formula; case; method; remark; result
gaseous FeF2(CO)3⁻; anion of: tricarbonyldifluoroiron; ωB97M-V//ωB97X-D3(BJ); a ground state's spin is unsure; ground-state 2S + 1 value 2
gaseous MoCl2(CO)3⁺; cation of: tricarbonyldichloromolybdenum; ωB97M-V//ωB97X-D3(BJ); -; ground-state 2S + 1 value 2
gaseous Mo(OAc)2⁺; cation of: bis(acetato)molybdenum; ωB97M-V//ωB97X-D3(BJ); -; ground-state 2S + 1 value 4
gaseous ZrMeF2⁻; anion of: difluoro(methyl)zirconium; ωB97M-V//ωB97X-D3(BJ); -; ground-state 2S + 1 value 1
gaseous Co(allyl)(CO)2⁺; cation of: (allyl)dicarbonylcobalt; ωB97M-V//ωB97X-D3(BJ); -; ground-state 2S + 1 value 2
gaseous SiCpCl; name: chloro(cyclopentadienyl)silicon; ωB97M-V//ωB97X-D3(BJ); -; ground-state 2S + 1 value 1
gaseous Rh(hfac)3; hfac: hexafluoroacetylacetonato; ωB97M-V//PBE0-D3(BJ); -; spin multiplicity of the lowest-energy spin state 1
gaseous Co(OAc)⁺; cation of: (acetato)cobalt; ωB97M-V//ωB97X-D3(BJ); -; ground-state 2S + 1 value 4
gaseous Ru(PhEt)(chd); PhEt: ethylbenzene, chd: 1,3-cyclohexadiene; ωB97M-V//PBE0-D3(BJ); -; spin multiplicity of the lowest-energy spin state 1
gaseous MoOCl(OEt)⁻; anion of: chloro(ethoxo)oxomolybdenum; ωB97M-V//ωB97X-D3(BJ); -; ground-state 2S + 1 value 2
gaseous Ru(Me-amd)(CO)2⁻; anion of: dicarbonyl(N,N'-dimethylacetamidinato)ruthenium; ωB97M-V//ωB97X-D3(BJ); -; ground-state 2S + 1 value 1
gaseous VCl3(OEt)⁺; cation of: trichloro(ethoxo)vanadium; ωB97M-V//ωB97X-D3(BJ); -; ground-state 2S + 1 value 1